Compound; Space group; Theory; Result
BiCeNSe₂; P4/nmm, tetragonal; r2SCAN+rVV10; "6p-projected electron count per Bi site in the occupied bands 2.0; normalized first moment of the occupied Bi 6p projected density of states about the VBM -3.50 eV; 2p-projected electron count per N site in the occupied bands 3.7; normalized first moment of the occupied N 2p projected density of states about the VBM -1.79 eV; 4p-projected electron count per Se site in the occupied bands 4.5; normalized first moment of the occupied Se 4p projected density of states about the VBM -2.25 eV"
Au4SnSb; C2/m; r2SCAN meta-GGA; "5s-projected electron count per Sb site in the occupied bands 1.9; mean energy of the filled antimony 5s states measured from the Fermi level -9.43 eV; 5p-projected electron count per Sb site in the occupied bands 3.3; mean energy of the filled antimony 5p states measured from the Fermi level -4.17 eV"
Cu₈As₂P; Immm, orthorhombic; r2SCAN meta-GGA; "3d-projected electron count per Cu site in the occupied bands 9.7; mean energy of the filled copper 3d states measured from the Fermi level -3.43 eV; 4s-projected electron count per As site in the occupied bands 1.8; mean energy of the filled arsenic 4s states measured from the Fermi level -11.61 eV; 4p-projected electron count per As site in the occupied bands 4.1; mean energy of the filled arsenic 4p states measured from the Fermi level -4.34 eV"
BiAsTe₃; P2₁/m, monoclinic; r2SCAN+rVV10; "4p-projected electron count per As site in the occupied bands 3.0; normalized first moment of the occupied As 4p projected density of states about the VBM -3.95 eV; 5s-projected electron count per Te site in the occupied bands 1.9; normalized first moment of the occupied Te 5s projected density of states about the VBM -10.75 eV; 5p-projected electron count per Te site in the occupied bands 4.2; normalized first moment of the occupied Te 5p projected density of states about the VBM -2.29 eV"
In₇GeIrO₈; F-43m, cubic; r2SCAN meta-GGA; "5s-projected electron count per In site in the occupied bands 0.9; normalized first moment of the occupied In 5s projected density of states about the VBM -4.10 eV; 5p-projected electron count per In site in the occupied bands 1.1; normalized first moment of the occupied In 5p projected density of states about the VBM -2.98 eV; 4s-projected electron count per Ge site in the occupied bands 0.6; normalized first moment of the occupied Ge 4s projected density of states about the VBM -8.27 eV"
OsLa₆Cl₁₀; P-1, triclinic; r2SCAN+rVV10; "5d-projected electron count per La site in the occupied bands 1.7; normalized first moment of the occupied La 5d projected density of states about the VBM -3.34 eV; 4f-projected electron count per La site in the occupied bands 0.2; normalized first moment of the occupied La 4f projected density of states about the VBM -3.10 eV; 5d-projected electron count per Os site in the occupied bands 6.8; normalized first moment of the occupied Os 5d projected density of states about the VBM -2.19 eV"
RhNi₂Mg₂O₆; C2/m, monoclinic; r2SCAN+U; "3d-projected electron count per Ni site in the occupied bands 8.2; mean energy of the filled nickel 3d states measured from the Fermi level -3.25 eV; 4d-projected electron count per Rh site in the occupied bands 7.1; mean energy of the filled rhodium 4d states measured from the Fermi level -3.05 eV; 2p-projected electron count per O site in the occupied bands 5.2; mean energy of the filled oxygen 2p states measured from the Fermi level -3.72 eV"
Sm2AlGe6; C2/m; r2SCAN meta-GGA; "4p-projected electron count per Ge site in the occupied bands 2.7; mean energy of the filled germanium 4p states measured from the Fermi level -3.60 eV"